DFT results

According to r²SCAN+rVV10, one CH4 molecule in glassy phosphosilicate network of composition Si32P4O74 with 0.125 P atoms per Si (at rest in the lowest-energy site of one cell, centered 3.27 Å from the nearest atom of the pristine glass, shortest contact H–O 2.67 Å) (remark: the glass is a bond-switching model) has a harmonic vibrational frequency of the guest's 7th highest mode with the glass atoms frozen of 1320 1/cm, a harmonic vibrational frequency of the guest's 8th highest mode with the glass atoms frozen of 1310 1/cm, a harmonic vibrational frequency of the guest's 9th highest mode with the glass atoms frozen of 1300 1/cm, a harmonic vibrational frequency of the guest's 10th highest mode with the glass atoms frozen of 210 1/cm, a harmonic vibrational frequency of the guest's 11th highest mode with the glass atoms frozen of 200 1/cm and a harmonic vibrational frequency of the guest's 12th highest mode with the glass atoms frozen of 140 1/cm. According to RPBE, MeSH adsorbed on Mo(110), with half a layer of O in threefold hollows (2×1) (0.89 intact molecules per nm²) (remark: not checked against measurements; at best metastable, as a reacted form is lower in r2SCAN+rVV10) has an adsorption energy (negative if bound) of -0.30 eV.